Formula, Case, Theory, Remark, Result
vacuum-separated HfO2 (001) slab containing 6 cation layers and constructed from the monoclinic structure (space group P21/c), "+3% in-plane biaxial strain, unpassivated", r2SCAN+rVV10, not checked against measurements, "mean bond length in cation layer 1 (counted from the surface, mean of both faces) 2.048 Å; mean bond length in cation layer 2 (counted from the surface, mean of both faces) 2.106 Å; mean bond length in cation layer 3 (counted from the surface, mean of both faces) 2.131 Å"
Pca2_1 ZrO2 (010) slab in vacuum (2 cation layers), "polar c axis, coverage of 2 H2O per 27 Å² on each face", r2SCAN+rVV10, not checked against measurements, "mean bond length in cation layer 1 (counted from the surface, mean of both faces) 2.140 Å"
Pca2_1 Hf0.5Zr0.5O2 (111) slab in vacuum (5 cation layers), "polar axis c, Hf and Zr in alternate planes, at +3% biaxial strain, with 1 × (OH⁻ added on the positive face and H⁺ added on the negative face) per 48 Å² cell", r2SCAN+rVV10, not checked against measurements, mean bond length in cation layer 1 (counted from the polarization's positive face) 2.126 Å; mean bond length in cation layer 2 (counted from the polarization's positive face) 2.146 Å; mean bond length in cation layer 3 (counted from the polarization's positive face) 2.150 Å; mean bond length in cation layer 4 (counted from the polarization's positive face) 2.151 Å; mean bond length in cation layer 5 (counted from the polarization's positive face) 2.129 Å